BaSrCa2Au4 [R-3m] was studied in r2SCAN meta-GGA, where its bulk modulus equals 33 GPa. Within r2SCAN meta-GGA, MnGdB4 [Pbam, no. 55] is found to have an interband ε2 (3 eV) of 13 and an interband ε2 (5 eV) of 9.9. IrRh2CoO8 [P2/m, no. 10] was studied in r2SCAN+U, where its electrons per atom (filled shells, Co 3d) equals 7.1, its band centre from the Fermi level (filled shells, Co 3d) equals -3.27 eV, its electrons per atom (filled shells, Rh 4d) equals 7.0, its band centre from the Fermi level (filled shells, Rh 4d) equals -3.61 eV, its electrons per atom (filled shells, Ir 5d) equals 6.4 and its band centre from the Fermi level (filled shells, Ir 5d) equals -4.44 eV. Hf2Sc3MgN6 [C2/m, no. 12] was studied in r2SCAN meta-GGA, where its colour CIELAB (L*) equals 46, its colour CIELAB (a*) equals -3, its colour CIELAB (b*) equals -18 and its colour CIELAB (C*) equals 19. Within r2SCAN meta-GGA, PdTiZr2N [P4/mmm, no. 123] is found to have an electrons per atom (filled shells, N 2p) of 4.1 and a band centre from the Fermi level (filled shells, N 2p) of -5.14 eV. Hf4AlAs [I422] was studied in r2SCAN meta-GGA, where its mean interband ε2 from 800 to 2500 nm equals 29. Within r2SCAN+rVV10, Rb3Sc2InS6 [C2/m] is found to have a nearest neighbours (Sc–S) of 2.62 Å, a nearest neighbours (In–S) of 2.66 Å and a nearest neighbours (Rb–S) of 3.24 Å. V6InSe8 [P-1, no. 2] was studied in r2SCAN meta-GGA, where its mean Bader basin volume (In) equals 29.3 Å³, its mean Bader basin volume (V) equals 10.9 Å³ and its mean Bader basin volume (Se) equals 26.1 Å³. Within r2SCAN meta-GGA, SnInYLa [Amm2, no. 38] is found to have a states at the Fermi level per eV per atom of its element (La 5d) of 0.90, a states at the Fermi level per eV per atom of its element (La 4f) of 0.057, a states at the Fermi level per eV per atom of its element (Y 4d) of 0.91, a states at the Fermi level per eV per atom of its element (In 5s) of 0.014, a states at the Fermi level per eV per atom of its element (In 5p) of 0.30 and a states at the Fermi level per eV per atom of its element (Sn 5s) of 0.007. Within r2SCAN+rVV10, PdBa4P [P2/m, no. 10] is found to have an electrons per atom (filled shells, Ba 5p) of 6.0, a band centre from the Fermi level (filled shells, Ba 5p) of -14.31 eV, an electrons per atom (filled shells, Pd 4d) of 9.7, a band centre from the Fermi level (filled shells, Pd 4d) of -3.01 eV, an electrons per atom (filled shells, P 3p) of 5.0 and a band centre from the Fermi level (filled shells, P 3p) of -2.00 eV. Within r2SCAN meta-GGA, the 119Sn Mössbauer spectrum of SrCaSn2O6 [Pmc21] is found to have an isomer shift against CaSnO3 or SnO2 (Sn) of 0.07 mm/s, a quadrupole splitting (Sn) of -0.11 mm/s, a field gradient Vzz (Sn) of 1.19 ×10²¹ V/m² and a field gradient's asymmetry (Sn) of 0.82. Y2SrF8 [C2/m, no. 12] was studied in r2SCAN shifted to the HSE06 gap, where its onset of direct absorption at 1 per μm equals 9.56 eV, its calculated onset above band gap equals 0.15 eV, its onset of direct absorption at 10 per μm equals 10.56 eV, its direct absorption at 589 nm equals 0.00 per μm and its efficiency of an ideal solar cell 0.5 μm thick by direct absorption equals 0.0 %. Ni3Hf2P3 [Pnma, no. 62] was studied in r2SCAN meta-GGA, where its volume equals 13.6 Å³/atom. Within r2SCAN+U, Mn11Fe(PO4)12 [Pm] is found to have a magnetisation of 0.014 T. Pu3LiK2O12 [R-3m, no. 166] was studied in r2SCAN shifted to the HSE06 gap, where its refractive index at 589 nm (across c) equals 2.47 and its refractive index at 589 nm (along c) equals 2.11. Mn3TeO8 [Cmc2_1, no. 36] was studied in r2SCAN+U, where its distance to the next valence band of its spin equals 0.00 eV. Within r2SCAN+rVV10, AuAgRb4Sb2 [C2/m, no. 12] is found to have an electron mass (at 2° from the normal to the ab plane) of 0.24 m_e, an electron mass (along b) of 0.60 m_e and an electron mass (at 2° from a) of 0.76 m_e. Within r2SCAN meta-GGA, Pd6MgP [R-3, no. 148] is found to have a formation energy of -0.45 eV/atom. Within r2SCAN meta-GGA, VNbSb4 [Cm, no. 8] is found to have a largest spin moment within a sphere of 0.57 μB. NdCuW2O8 [P-1] was studied in r2SCAN meta-GGA, where its elastic constant (C44) equals 52.4 GPa, its elastic constant (C55) equals 51.8 GPa, its elastic constant (C66) equals 44.3 GPa, its elastic constant (C14) equals 9.6 GPa, its elastic constant (C15) equals 21.1 GPa and its elastic constant (C16) equals -2.9 GPa. Within r2SCAN meta-GGA, ZnPtRhNb [I-4m2, no. 119] is found to have a resistivity times mean free path along worst axis of 34.8 ×10⁻¹⁶ Ω m². BiZnAg [C2/m, no. 12] was studied in r2SCAN+rVV10, where its bulk modulus equals 58 GPa. Within r2SCAN meta-GGA, MnMg2CaH8 [P-3m1, no. 164] is found to have an electron mass (in the ab plane) of 2.4 m_e and an electron mass (along c) of 26 m_e. Within r2SCAN meta-GGA, CrNi6Sn [P4/mmm] is found to have a sizes of spin moments (with spin-orbit coupling, Cr) of 2.36 μB and a net spin moment (with spin-orbit coupling) of 2.24 μB per formula unit. Within r2SCAN meta-GGA, ZnPd3Y2Si4 [P-4m2, no. 115] is found to have an interband ε2 (0.5 eV) of 58, an interband ε2 (0.75 eV) of 31, an interband ε2 (1 eV) of 21, an interband ε2 (1.25 eV) of 17, an interband ε2 (1.5 eV) of 14 and an interband ε2 (2 eV) of 12. BaSrSb2As2 [Pm] was studied in r2SCAN+rVV10, where its formation energy equals -0.92 eV/atom. CuYCaAs2 [P6_3mc, no. 186] was studied in r2SCAN meta-GGA, where its interband ε2 (0.5 eV) equals 0.00, its interband ε2 (0.75 eV) equals 0.00, its interband ε2 (1 eV) equals 0.02, its interband ε2 (1.25 eV) equals 0.81, its interband ε2 (1.5 eV) equals 2.7 and its interband ε2 (2 eV) equals 23. AgTaS3 [Pnma] was studied in r2SCAN meta-GGA, where its mean Bader charge (Ag) equals 0.43 e, its mean Bader charge (Ta) equals 2.14 e and its mean Bader charge (S) equals -0.86 e. WSc3B7 [Cmcm, no. 63] was studied in r2SCAN meta-GGA, where its permittivity at 633 nm (ε1) equals 6.4 and its permittivity at 633 nm (ε2) equals 16. Sb-121 Mossbauer data on Pd3NbMg2Sb3 [Cc, no. 9] was studied in r2SCAN meta-GGA, where its mean isomer shift against InSb equals 1.81 mm/s. Within r2SCAN meta-GGA, FeNb3B7 [Cmcm, no. 63] is found to have a nearest neighbours (B–B) of 1.71 Å, a nearest neighbours (Fe–B) of 2.15 Å and a nearest neighbours (Nb–B) of 2.38 Å. Within r2SCAN+rVV10, CuSbTe2 [Pnma, no. 62] is found to have a bulk over shear modulus of 1.87, a longitudinal sound speed of 3.32 km/s, a transverse sound speed of 1.86 km/s, a mean sound speed of 2.07 km/s, a Debye temperature of 201 K and a minimum lattice thermal conductivity of 0.42 W/(m K). In experiments on CuSbTe2 (phase not stated), the Debye temperature is 175 K.